Simulation summary

Within r2SCAN with spin–orbit coupling, valence-band holes in Ag₂SnSe₂S [No. 36] (remark: The undoped crystal's own electrons and holes change the coefficient by 10 μV/K or more up to 10¹⁸ per cm³ at 300 K, up to 10¹⁹ at 600 K and up to 10²⁰ at 900 K, and the second set's often at heavier doping and lower temperature too. Those values, of which some even have their sign reversed, hang on the gap, and on giving electrons and holes the same relaxation time. r2SCAN usually makes a gap too narrow. HSE06 gives these bands a gap of 0.80 eV) is found to have a maximum PF/τ at room temperature of 9.5 ×10¹⁰ W/(m K² s), a maximum PF/τ at 600 K of 26 ×10¹⁰ W/(m K² s) and a maximum PF/τ at 900 K of 39 ×10¹⁰ W/(m K² s).
Within HSE06 with spin–orbit coupling, free carriers (electrons) in NaNbO₂ [No. 194] is found to have a maximum PF/τ at room temperature of 27 ×10¹⁰ W/(m K² s), a maximum PF/τ at 600 K of 63 ×10¹⁰ W/(m K² s) and a maximum PF/τ at 900 K of 92 ×10¹⁰ W/(m K² s).
Electrons in SrCa2PN [P4/mmm] was studied in HSE06 with spin–orbit coupling, where its peak thermoelectric power factor per relaxation time at 600 K for a thermopower magnitude of 100 μV/K or more equals 9.6 ×10¹⁰ W/(m K² s) and its peak thermoelectric power factor per relaxation time at 900 K for a thermopower magnitude of 100 μV/K or more equals 22 ×10¹⁰ W/(m K² s).
Within HSE06 with spin–orbit coupling, valence-band holes in MgHg₂S₃ [No. 36] is found to have a peak thermoelectric power factor per relaxation time at room temperature for a thermopower magnitude of 100 μV/K or more of 10 ×10¹⁰ W/(m K² s).
Within r2SCAN with spin–orbit coupling, valence-band holes in monoclinic Ga₂S₃ is found to have a maximum PF/τ at room temperature of 14 ×10¹⁰ W/(m K² s), a maximum PF/τ at 600 K of 22 ×10¹⁰ W/(m K² s) and a maximum PF/τ at 900 K of 26 ×10¹⁰ W/(m K² s).
Within r2SCAN with spin–orbit coupling, valence-band holes in Ge₂Se₃S [No. 8] is found to have a maximum PF/τ at room temperature of 14 ×10¹⁰ W/(m K² s), a maximum PF/τ at 600 K of 29 ×10¹⁰ W/(m K² s) and a maximum PF/τ at 900 K of 34 ×10¹⁰ W/(m K² s).
Within r2SCAN with spin–orbit coupling, free carriers (electrons) in C₆H₄CdN₄S₂ [No. 11] (remark: The electrons are so heavy that they may hop rather than move in bands, which the calculation assumes) is found to have a maximum PF/τ at room temperature of 8.3 ×10¹⁰ W/(m K² s), a maximum PF/τ at 600 K of 9.0 ×10¹⁰ W/(m K² s) and a maximum PF/τ at 900 K of 7.8 ×10¹⁰ W/(m K² s).
Free carriers (electrons) in Zn₂Mo₃O₈ [No. 186] was studied in HSE06 with spin–orbit coupling (remark: The electrons are so heavy that they may hop rather than move in bands, which the calculation assumes), where its maximum PF/τ at room temperature equals 17 ×10¹⁰ W/(m K² s), its maximum PF/τ at 600 K equals 14 ×10¹⁰ W/(m K² s) and its maximum PF/τ at 900 K equals 13 ×10¹⁰ W/(m K² s).
Within r2SCAN with spin–orbit coupling, free carriers (electrons) in Bi₃SeS₃ [No. 11] (remark: The undoped crystal's own electrons and holes change the coefficient by 10 μV/K or more up to 10²¹ per cm³ at 300 K, up to 10²¹ at 600 K and up to 10²¹ at 900 K, and the second set's often at heavier doping and lower temperature too. Those values, of which some even have their sign reversed, hang on the overlap, and on giving electrons and holes the same relaxation time. r2SCAN can close a real gap. HSE06 gives these bands no gap) is found to have a maximum PF/τ at room temperature of 0.14 ×10¹⁰ W/(m K² s), a maximum PF/τ at 600 K of 0.92 ×10¹⁰ W/(m K² s) and a maximum PF/τ at 900 K of 3.1 ×10¹⁰ W/(m K² s).
Free carriers (electrons) in rhombohedral BiI₃ was studied in r2SCAN with spin–orbit coupling, where its maximum PF/τ at room temperature equals 6.1 ×10¹⁰ W/(m K² s), its maximum PF/τ at 600 K equals 13 ×10¹⁰ W/(m K² s) and its maximum PF/τ at 900 K equals 18 ×10¹⁰ W/(m K² s).
Valence-band holes in PbZrS₃ [No. 62] was studied in r2SCAN with spin–orbit coupling, where its maximum PF/τ at room temperature equals 7.9 ×10¹⁰ W/(m K² s), its maximum PF/τ at 600 K equals 16 ×10¹⁰ W/(m K² s) and its maximum PF/τ at 900 K equals 26 ×10¹⁰ W/(m K² s).
Valence-band holes in LiHoS₂ [No. 166] was studied in HSE06, where its maximum PF/τ at room temperature equals 10 ×10¹⁰ W/(m K² s), its maximum PF/τ at 600 K equals 33 ×10¹⁰ W/(m K² s) and its maximum PF/τ at 900 K equals 60 ×10¹⁰ W/(m K² s).
Within HSE06 with spin–orbit coupling, electrons in Ru2ZrSi [Fm-3m] is found to have a maximum PF/τ at room temperature of 43 ×10¹⁰ W/(m K² s), a maximum PF/τ at 600 K of 86 ×10¹⁰ W/(m K² s) and a maximum PF/τ at 900 K of 110 ×10¹⁰ W/(m K² s).
Free carriers (electrons) in Y₃CuGeSe₇ [No. 173] was studied in HSE06 with spin–orbit coupling, where its maximum PF/τ at room temperature equals 6.1 ×10¹⁰ W/(m K² s), its maximum PF/τ at 600 K equals 16 ×10¹⁰ W/(m K² s) and its maximum PF/τ at 900 K equals 23 ×10¹⁰ W/(m K² s).
Valence-band holes in CsCa(CO₃)F [No. 189] was studied in r2SCAN with spin–orbit coupling (remark: The holes are so heavy that they may hop rather than move in bands, which the calculation assumes), where its maximum PF/τ at room temperature equals 4.5 ×10¹⁰ W/(m K² s), its maximum PF/τ at 600 K equals 3.6 ×10¹⁰ W/(m K² s) and its maximum PF/τ at 900 K equals 2.6 ×10¹⁰ W/(m K² s).
Within HSE06 with spin–orbit coupling, valence-band holes in K₂Pt(IO₃)₆ [No. 148] (remark: The holes are so heavy that they may hop rather than move in bands, which the calculation assumes) is found to have a maximum PF/τ at room temperature of 4.3 ×10¹⁰ W/(m K² s), a maximum PF/τ at 600 K of 3.7 ×10¹⁰ W/(m K² s) and a maximum PF/τ at 900 K of 3.3 ×10¹⁰ W/(m K² s).
Holes in AgAuS [P21/m] was studied in r2SCAN with spin–orbit coupling (remark: The undoped crystal's own electrons and holes change the coefficient by 10 μV/K or more up to 10¹⁸ per cm³ at 600 K and up to 10¹⁹ at 900 K, and the second set's often at heavier doping and lower temperature too. Those values, of which some even have their sign reversed, hang on the gap, and on giving electrons and holes the same relaxation time. r2SCAN usually makes a gap too narrow. HSE06 gives these bands a gap of 0.75 eV), where its maximum PF/τ at room temperature equals 6.7 ×10¹⁰ W/(m K² s), its maximum PF/τ at 600 K equals 19 ×10¹⁰ W/(m K² s) and its maximum PF/τ at 900 K equals 36 ×10¹⁰ W/(m K² s).
Within HSE06 with spin–orbit coupling, electrons in SrSn2F6 [C2/c] is found to have a maximum PF/τ at room temperature of 16 ×10¹⁰ W/(m K² s), a maximum PF/τ at 600 K of 33 ×10¹⁰ W/(m K² s) and a maximum PF/τ at 900 K of 41 ×10¹⁰ W/(m K² s).
Free carriers (electrons) in CuHg₂GaS₄ [No. 82] was studied in r2SCAN with spin–orbit coupling (remark: The undoped crystal's own electrons and holes change the coefficient by 10 μV/K or more up to 10¹⁸ per cm³ at 600 K and up to 10¹⁹ at 900 K, and the second set's often at heavier doping and lower temperature too. Those values hang on the gap, and on giving electrons and holes the same relaxation time. r2SCAN usually makes a gap too narrow. HSE06 gives these bands a gap of 0.97 eV), where its peak thermoelectric power factor per relaxation time at 600 K for a thermopower magnitude of 100 μV/K or more equals 2.4 ×10¹⁰ W/(m K² s) and its peak thermoelectric power factor per relaxation time at 900 K for a thermopower magnitude of 100 μV/K or more equals 4.6 ×10¹⁰ W/(m K² s).
Holes in AgGa5Te8 [C2] was studied in r2SCAN with spin–orbit coupling (remark: The undoped crystal's own electrons and holes change the coefficient by 10 μV/K or more up to 10¹⁸ per cm³ at 300 K, up to 10¹⁹ at 600 K and up to 10²⁰ at 900 K, and the second set's often at heavier doping and lower temperature too. Those values, of which some even have their sign reversed, hang on the gap, and on giving electrons and holes the same relaxation time. r2SCAN usually makes a gap too narrow. HSE06 gives these bands a gap of 0.56 eV), where its maximum PF/τ at room temperature equals 6.6 ×10¹⁰ W/(m K² s), its maximum PF/τ at 600 K equals 18 ×10¹⁰ W/(m K² s) and its maximum PF/τ at 900 K equals 25 ×10¹⁰ W/(m K² s).
Valence-band holes in NbO₂ [No. 12] was studied in r2SCAN with spin–orbit coupling (remark: The undoped crystal's own electrons and holes change the coefficient by 10 μV/K or more up to 10²¹ per cm³ at 300 K, up to 10²¹ at 600 K and up to 10²¹ at 900 K, and the second set's often at heavier doping and lower temperature too. Those values, of which some even have their sign reversed, hang on the overlap, and on giving electrons and holes the same relaxation time. r2SCAN can close a real gap. HSE06 gives these bands a gap of 0.33 eV), where its maximum PF/τ at room temperature equals 11 ×10¹⁰ W/(m K² s), its maximum PF/τ at 600 K equals 4.1 ×10¹⁰ W/(m K² s) and its maximum PF/τ at 900 K equals 0.00022 ×10¹⁰ W/(m K² s).
Within HSE06 with spin–orbit coupling, free carriers (electrons) in Pd₃Ga₇ [No. 229] is found to have a maximum PF/τ at room temperature of 0.17 ×10¹⁰ W/(m K² s).
Free carriers (electrons) in HfZrGe₂O₈ [No. 119] was studied in r2SCAN with spin–orbit coupling, where its maximum PF/τ at room temperature equals 5.1 ×10¹⁰ W/(m K² s), its maximum PF/τ at 600 K equals 14 ×10¹⁰ W/(m K² s) and its maximum PF/τ at 900 K equals 24 ×10¹⁰ W/(m K² s).
Within r2SCAN with spin–orbit coupling, valence-band holes in LiBrO₄·3H₂O [No. 186] is found to have a maximum PF/τ at room temperature of 11 ×10¹⁰ W/(m K² s), a maximum PF/τ at 600 K of 17 ×10¹⁰ W/(m K² s) and a maximum PF/τ at 900 K of 20 ×10¹⁰ W/(m K² s).